Calculated properties

Task: estimate the r²SCAN result for the (110) Hf2 Mo1 Si2 Ta1 surface [Pmc21, orthorhombic] (9.7 Å thick film).
Answer: E_vac − E_F 3.2 eV

Q: What does HSE give for a slab cut parallel to the (100) plane of As2 Ca1 Fe1 Ni1 (t ≈ 8 Å, outermost As atoms replaced with Sb) (remark: doubtful)?
A: The E_vac − E_F is 4.1 eV.

Task: estimate the r²SCAN+D3(BJ) result for the (10-11) Cu2 P2 Sn1 surface [P-3m1, trigonal] (8.8 Å thick film).
Answer: E_vac − E_F 4.5 eV

Task: estimate the HSE result for the (100) surface of Pd3Ni [I4/mmm] (7.6 Å film).
Answer: E_vac − E_F 4.8 eV

Task: estimate the GGA-PBEsol result for the (110) Al4 Ni1 Zn1 surface [I41/amd, tetragonal] (8.2 Å thick film).
Answer: E_vac − E_F 4.5 eV

Q: What does r²SCAN give for the (110) Fe1 Nb1 Ru2 surface [P4/mmm, tetragonal] (11.0 Å thick film)?
A: The E_vac − E_F is 4.6 eV.

Task: estimate the r²SCAN result for the (11-20) Hf1 N1 Sc1 surface [P3m1, trigonal] (4.8 Å thick film).
Answer: E_vac − E_F 3.1 eV

Q: What does r²SCAN give for the (001) Ca1 La2 Zn1 surface [Immm, orthorhombic] (18.4 Å thick film)?
A: The E_vac − E_F is 2.5 eV.

Q: What does r²SCAN give for the (001) Ge1 Ta1 Ti1 surface [I4/mmm, tetragonal] (21.2 Å thick film)?
A: The E_vac − E_F is 3.6 eV.

Task: estimate the r²SCAN result for the (100) Ba1 Ca1 Sb1 surface [P4/nmm, tetragonal] (9.9 Å thick film).
Answer: E_vac − E_F 2.7 eV

Q: What does r²SCAN+rVV10 give for the (110) Mn1 Ru4 V5 surface [P4/mmm, tetragonal] (8.3 Å thick film)?
A: The E_vac − E_F is 4.8 eV.

Task: estimate the HISS result for the (10-11) D019 Ti3Al surface (13.5 Å thick film).
Answer: E_vac − E_F 3.9 eV